First-principles data

Within r2SCAN+rVV10, a surface F atom (bonded to Hf; 0.5 Å below the adsorbate-free surface's top heavy atom) beside reacted AlHMe2 (split into CH3Al (on F) and CH4 (with no bond to the surface)) on surface-fluorinated (-111)-oriented monoclinic HfO$_{2}$ (fluorine areal density 18.3 nm⁻²) (adsorbate coverage of 0.76 per nm²) (remark: the surface is metastable, as it has a lower form; other products may be lower) is found to have a F–Hf bond length of 1.92 Å.